Computed values

Crystal	Space group	Case	Method	Result
PbMgGe<sub>2</sub>N<sub>4</sub>	Cm	external pressure of 8 GPa	PBE0@PBE	theoretical E<sub>gap</sub> 2.50 eV
PtCu	P3m1	+0.75% biaxial strain in the (0001) plane	DFT-r2SCAN	strain along the (0001) plane normal -0.675 %
GaIn<sub>2</sub>PAs<sub>2</sub>	P3m1	-	PET-OMAD-S (machine-learned potential)	lowest Γ-point phonon frequency excluding acoustic modes (imaginary reported as negative) 37.72 cm^-1
CuCo<sub>2</sub>	I4/mmm	-	MACE-MPA-0 (machine-learned potential)	mean atomic volume 11.3 A^3/atom